compound & space group & functional & remark & result \\
\hline
rubidium scandium plutonium telluride Rb3ScPu2Te6 & C2/m, #12 & r²SCAN+rVV10 & - & distance to the next valence band of its spin 0.17 eV \\
intermetallic Pd15ZnBi4 & P4/mmm, #123 & DFT (r2SCAN) & - & volume 16.7 Å³ per atom \\
TlRhC2O6 & R-3, #148 & hybrid DFT (HSE06) & - & calculated band gap 3.58 eV \\
ordered Cs0.5Na0.5H & P4/nmm, #129 & DFT (r2SCAN) & - & electron mass (in the ab plane) 0.52 m_e; electron mass (along c) 0.50 m_e \\
Sc4Y2Si3O2 & I4/mmm, #139 & DFT (r2SCAN) & - & absorption of a small sphere in water (400 to 700 nm) 16 μm²/μm³; absorption of a small sphere in water (700 to 1350 nm) 6.4 μm²/μm³ \\
cobalt iron sulfide CoFeS2 & Aem2, #39 & r²SCAN+rVV10 & - & largest spin moment within a sphere 3.08 μB \\
intermetallic Ca2ZnGa2 & C2/m, #12 & DFT (r2SCAN) & - & interband ε2 (0.5 eV) 47; interband ε2 (0.75 eV) 29; interband ε2 (1 eV) 22; interband ε2 (1.25 eV) 23; interband ε2 (1.5 eV) 23; interband ε2 (2 eV) 17 \\
Tl3B3S10 & P-1, #2 & DFT (r2SCAN) & - & bulk over shear modulus 2.10; longitudinal sound speed 2.83 km/s; transverse sound speed 1.53 km/s; mean sound speed 1.70 km/s; Debye temperature 180 K; minimum lattice thermal conductivity 0.41 W/(m K) \\
SmRh3B & Pm-3m & DFT (r2SCAN) & 4f moments left out & log moment slope with log volume 5.46; hydrostatic bulk modulus 190 GPa \\
Sc3HfNi2 & Pmc21 & DFT (r2SCAN) & - & states at the Fermi level 0.90 per eV per atom \\
Mg3ZnSn3 & Cmmm & DFT (r2SCAN) & - & permittivity at 633 nm (ε1) -19; permittivity at 633 nm (ε2) 12 \\
Ca6Ge2NF & Fm-3m, #225 & r²SCAN + spin-orbit coupling & - & r2SCAN gap with the coupling 0.40 eV \\
LaMg6Ge2 & P4/mmm & DFT (r2SCAN) & - & mean Bader charge (La) 1.41 e; mean Bader charge (Mg) 0.55 e; mean Bader charge (Ge) -2.36 e \\
Ag2PoSe3 & C2/c, #15 & r²SCAN+rVV10 & - & absorption of a small sphere in water (400 to 700 nm) 14 μm²/μm³; absorption of a small sphere in water (700 to 1350 nm) 2.8 μm²/μm³ \\
NbI2F2 & Immm & r²SCAN+rVV10 & - & distance to the next valence band 0.09 eV \\
intermetallic NiRu2Pt & Pmm2, #25 & DFT (r2SCAN) & - & plasma frequency 5.58 eV; rms Fermi velocity 4.25 ×10⁵ m/s; resistivity times mean free path 7.18 ×10⁻¹⁶ Ω m²; lowest plasma frequency 4.29 eV; highest plasma frequency 6.68 eV; resistivity times mean free path along best axis 4.69 ×10⁻¹⁶ Ω m² \\
C15H9BrClF4IO3 & P-1, #2 & r²SCAN+rVV10 & - & nearest neighbours (H–O) 0.99 Å; nearest neighbours (C–H) 1.08 Å; nearest neighbours (C–O) 1.22 Å; nearest neighbours (C–F) 1.34 Å; nearest neighbours (C–C) 1.38 Å; nearest neighbours (C–Br) 1.89 Å \\
Au4SiP8 & I4_1/a, #88 & DFT (r2SCAN) & - & mean electron effective mass 0.36 electron masses \\
Na3Sc2PaS6 & C2/m & DFT (r2SCAN) & - & electrons per atom (filled shells, Sc 3d) 1.7; electrons per atom (filled shells, Pa 6d) 2.5; electrons per atom (filled shells, Pa 5f) 1.8; band centre from the Fermi level (filled shells, Pa 5f) -1.79 eV; electrons per atom (filled shells, S 3p) 4.8; band centre from the Fermi level (filled shells, S 3p) -4.40 eV \\
PdAg2Au9 & P4/mmm & DFT (r2SCAN) & - & calculated band gap with spin-orbit coupling 0.00 eV \\
Ba2AtBrF2 & P4mm, #99 & r²SCAN+rVV10 & - & formation energy -3.27 eV per atom \\
KAgSeCl6 & P312 & r²SCAN+rVV10 & - & nearest neighbours (Se–Cl) 2.42 Å; nearest neighbours (Ag–Cl) 2.72 Å; nearest neighbours (K–Cl) 3.08 Å \\
intermetallic Ba2Ir3AgSn4 & P-4m2, #115 & DFT (r2SCAN) & - & reflectance (450 nm) 43 %; reflectance (550 nm) 52 %; reflectance (633 nm) 56 %; reflectance (650 nm) 56 % \\
intermetallic CoPt4 & I4/mmm, #139 & DFT (r2SCAN) & - & nearest neighbours (Co–Pt) 2.63 Å; nearest neighbours (Pt–Pt) 2.73 Å \\